Simulation summary

PBE gives Cu$_2$InAlS$_4$ [I$\bar{4}$] (+1% (001) biaxial strain) an ε$_{zz}$ (z normal to the (001) plane) of -1.245 %.
PBE predicts that tetragonal CaTiO3 [I4/mcm] (-2% biaxial strain in the (001) plane) has an ε$_{zz}$ (z normal to the (001) plane) of 1.345 %.
rev-vdW-DF2 predicts that AgPb$_4$O$_4$Cl [P4/n] (-2.25% (001) biaxial strain) has an ε$_{zz}$ (z normal to the (001) plane) of 1.064 %.
PBEsol gives HfTiO$_4$ [I$\bar{4}$m2] (-1.6% (001) biaxial strain) an ε$_{zz}$ (z normal to the (001) plane) of 2.266 %.
PBE predicts that rutile GeO$_2$ (+1.5% (001) biaxial strain) has an ε$_{zz}$ (z normal to the (001) plane) of -0.853 %.
PBEsol gives tetragonal VIr (-0.75% (001) biaxial strain) an ε$_{zz}$ (z normal to the (001) plane) of 0.956 %.
PBE gives NaCuO [I4/mmm] (-2.4% biaxial strain in the (001) plane) (remark: doubtful) an ε$_{zz}$ (z normal to the (001) plane) of 1.448 %.
PBEsol predicts that HfZr4O10 [I4/m] (+1.5% biaxial strain in the (001) plane) has an ε$_{zz}$ (z normal to the (001) plane) of -0.552 %.